## Al₂Ba₃Si₂(0 1 0) surface (space group Immm), t_film = 12.5 Å
r²SCAN results
workfunction: 3.15 eV